Formula  Symmetry  Case  Functional  Remark  Result
CaClF  P4/nmm  -  LDA  without LO-TO splitting  highest Γ-point phonon frequency 357 1/cm
AsCs4PZn  R3m  -  GGA-PBEsol  -  calculated minimum direct band gap 1.153 eV
Fe3CoNi  Fmm2  -3.6% biaxial strain in the (100) plane  GGA-PBE  -  DOS near EF (about ±0.2 eV) 0.794 states/eV per atom; spin polarisation near the Fermi level -47.73 %; maximum spin magnetic moment on a single atom 2.571 μ_B
VPtTe4  P2/m  -  optB88-vdW  -  magnetic moment 0.27 μ_B/atom